Calculated properties

1. the first intermediate in the aqueous cleavage of the Al-As bond of AlCl2(H2O)-AsH2 (a cluster model of AlAs) by HCl, 3 further explicit waters, etchant at 1 mol/L, its parts already together, a path on which the metal first binds the new group; at this point: with the bond whole and no new group other than water on the metal: ωB97M-V/SMD//B3LYP-D4 Al-As Wiberg bond order (bond to the leaving group) 0.47, intrinsic atomic orbital charge on the central Al 1.09 e, intrinsic atomic orbital charge on the leaving As 0.29 e